We ran optB88-vdW on TiHfCN in Pmm2 and found that its mean density of states in a window of roughly ±0.4 eV centred on E_F is 0.290 states/eV per atom.

We ran hybrid DFT (HSE06) on a substitutional zirconium impurity at the silver site (ZrAg) (site 1 of 2) in Ag3PS4 in Pmn2_1 (1 of 12 replaced) and found that its substitution energy E_sub is -0.79 eV.

We ran DFT-PBEsol on Li2CdSiS4 in I-4 and found that its frequency of the lowest Γ-point optical mode (negative values denote imaginary frequencies) is 83.71 cm-1.

We ran DFT-PBEsol on a substitutional silicon impurity at the gallium site (SiGa) (site 3 of 7) in Ga7P2As4Sb in R3m (1 of 21 replaced) (remark: doubtful: it relaxed to a cell whose proportions differ from the given one's by over 8%) and found that its substitution energy E_sub is 0.97 eV.